La₆Mg₅Sn (Cmmm, orthorhombic) by DFT (r2SCAN) → C11 77.6 GPa, C12 4.2 GPa, C13 31.7 GPa, C22 75.7 GPa, C23 30.9 GPa, C33 47.9 GPa
CaInGe (C2/m, monoclinic) by DFT (r2SCAN) → C11 86.2 GPa, C12 24.6 GPa, C13 33.7 GPa, C22 99.9 GPa, C23 39.7 GPa, C33 64.6 GPa
Fe2Ni8Ir (C2/m) by DFT (r2SCAN) → C44 146 GPa, C55 70.7 GPa, C66 148 GPa, C15 -25.1 GPa, C25 5.6 GPa, C35 25.0 GPa
Sr₂Pd₄ZnGa₃ (P4̄m2, tetragonal) by DFT (r2SCAN) → C11 119 GPa, C12 56.2 GPa, C13 81.0 GPa, C33 106 GPa, C44 30.3 GPa, C66 8.4 GPa